First-principles data

Q: What does PBE0-D3(BJ)//ωB97X-D3(BJ) give for gaseous ZrCpMe⁻ (quartet, anion of: (cyclopentadienyl)(methyl)zirconium) (remark: a ground state's spin is unsure)?
A: The electronic spin-state splitting E_doublet − E_quartet is 0.12 eV.

Task: estimate the HSE06 on r2SCAN geometries result for a Zn atom (neighbours O at 1.94, 1.97, 1.99 and 2.04 Å; nearest metal Ga at 2.80 Å; 5.52 Å from the defect) at an O vacancy holding one H (charge 0; as H on metal; the missing O was bonded to 1 In, 1 Ga and 2 Zn; nearest metals Ga at 1.9 Å, Zn at 2.4 Å, Zn at 2.5 Å, In at 2.9 Å and Ga at 3.4 Å) in non-crystalline InGaZnO4 formed by cooling at 270 kelvin per picosecond (remark: a learned potential made the glass; this form is never the stable one in HSE06).
Answer: site-projected s spin magnetisation (PAW sphere) 0.000 electrons, α minus β p-electron population in the atom's PAW sphere 0.002 electrons and spin-up minus spin-down d occupation in the atom's PAW sphere 0.010 electrons

Task: estimate the B3LYP-D4/C-PCM result for the intermediate in the aqueous cleavage of the Si-O bond of Si(CH3)(OH)2-OSi(OH)3 (a cluster model of a low-k organosilicate) by water (3 further explicit waters, in pure water, associative path; at this point: adduct).
Answer: length of the Si–O bond to the leaving group 1.830 Å

Task: estimate the HSE06 (partly with r2SCAN force constants) + T-matrix and Boltzmann transport result for Pb on Si's site in 4H-SiC (P63mc) (4H polytype, hexagonal (h) Si site, neutral, averaged over directions) (remark: the same calculation in r2SCAN missed its lab check; from a small supercell, whose images affect the defect strongly).
Answer: concentration of defects at which the phonon thermal conductivity at 300 K falls by 10% 9.6e+17 per cm³ and concentration of defects at which the phonon thermal conductivity at 300 K falls by 50% 2.8e+19 per cm³